Formula  Symmetry  System  Method  Result
Pd₂Cu₃  P4/mmm, tetragonal  -  DFT (LDA)  lattice parameter a 2.939 Å; c lattice constant 14.24 Å; ρ_calc 10.90 g/cc; average nearest-neighbour interatomic distance 2.508 Å
SiGe  Pmma, orthorhombic  -  DFT-PBE  lattice parameter a 3.957 Å; unit cell dimension b 3.963 Å; c lattice constant 5.598 Å; ρ_calc 3.811 g/cc; average nearest-neighbour interatomic distance 2.405 Å
GaAl3S6  R3  -0.8% biaxial strain in the (0001) plane  DFT-PBE  lattice parameter a 6.058 Å; c lattice constant 16.62 Å; ρ_calc 3.235 g/cc; average nearest-neighbour interatomic distance 2.383 Å; minimum first-shell distance around S 2.375 Å; longest S bond length in the first coordination shell 2.571 Å
SmTiFe₁₁C  Imm2, orthorhombic  -  DFT-PBE  lattice parameter a 4.888 Å; unit cell dimension b 8.546 Å; c lattice constant 8.479 Å